DFT results

GGA-PBEsol run on rhombohedral Ga4BP4Sb (R3m), under an applied pressure of 12 GPa finished: DOS within ~0.2 eV of EF = 0.128 states/eV per atom